Simulation summary

surface step ZrF_ads → Zr_ads + F_ads on D0_23-ZrAl$_3$(110) (Al-terminated) by r²SCAN+rVV10//rev-vdW-DF2 (remark: this method puts whole depositions too far uphill) -> ΔE$_{rxn}$ (species adsorbed separately) 0.66 eV
a-InGaZnO$_4$ with OH coverage of 6.9 nm⁻², surface Zn atom (bonded to 4 O; 2.6 Å below the adsorbate-free surface's top heavy atom) beside the adsorbed product of the step O-H* + O-AlCl2* → (O)2AlCl* + HCl (earlier: AlCl3 monomer binds at O-H and loses Cl as HCl), θ = 0.86 nm⁻² by r²SCAN+rVV10 (remark: one small patch, and a learned potential made the glass; the surface is metastable, as it has a lower form; the product may have lower forms) -> length of the shortest zinc–oxygen bond 1.92 angstrom, longest Zn-O bond distance 1.99 angstrom
ferroelectric orthorhombic HfO$_2$, complex of Al on the Hf site and Ta on the Hf site, charge -1, spin 1/2, about C1 symmetry, nucleus: Hf with 7 O at 2.08 to 2.26 Å, 3.36 Å from the atom with the most spin by r²SCAN on HSE06 geometries (remark: the electron may be partly the host's own) -> site spin magnetisation (Voronoi-cell integration) 0.009 electrons
amorphous In-Zn-O with In:Zn = 1:1, O atom (bonded to 4 In; 2.83 Å from the defect) at an O vacancy (charge +2; the missing O was bonded to 2 In and 2 Zn; nearest metals Zn at 2.1 Å, In at 2.3 Å, Zn at 2.5 Å, In at 3.0 Å and In at 3.6 Å) by LAK on r²SCAN geometries (remark: such values missed their lab check; a learned potential made the glass; includes a lasting rearrangement of the glass) -> C_Q(¹⁷O) 1.28 MHz